- TiNbAl$_{6}$ in C2/m, +2% biaxial strain parallel to (100): DFT (r2SCAN) density of states within about 0.2 eV of the Fermi level 0.332 states/eV per atom
- AuGa$_{3}$ in Amm2: DFT-LDA density of states within about 0.2 eV of the Fermi level 0.365 states/eV per atom, mean Fermi velocity 10.28 10⁵ m/s